First-principles data

crystal & space group & functional & remark & bulk modulus [GPa] \\
\hline
Pb2SnTa9 & C2/m & r²SCAN & - & 181 \\
AlGaInN3 & Cmc21 & PET-MAD-S 1.6 (machine-learned potential) & - & 177 \\
GePdTe & Pmn21 & PET-MAD-S 1.6 (machine-learned potential) & - & 93 \\
Ge5HfN8 & F-43m & GGA-PBEsol & - & 223 \\
CoHfNiSi3 & R3m & GGA-PBEsol & - & 170 \\
CoPTa2 & Amm2 & SevenNet-0 (machine-learned potential) & doubtful: it relaxed to a cell whose proportions differ from the given one's by over 8% & 215 \\
Sr2NiO3 & Immm & GGA-PBEsol & - & 115 \\
CGe2SiSn4 & Amm2 & HSE06 & - & 64 \\